First-principles data

With transition-state theory on r²SCAN+rVV10, we obtain for (1-ethyl-1,4-cyclohexadiene)(ethylbenzene)ruthenium adsorbed on a full inhibitor layer of bis(dimethylamino)dimethylsilane (bound by SiMe2(NMe2)2 + H* → SiC4H12N* + C2H7N; 2.1 per nm²) on amorphous SiO2 with 4.1 OH/nm² (1.45 nm² supercell, gas pressure 10 Pa) (remark: not checked against measurements; one patch of a glass that a learned potential made; the slab has a lower form; with estimated vibrations) a log10 of the equilibrium site occupancy (fraction of sites) by the intact molecule at 250 °C, neglecting reactions of -7.8.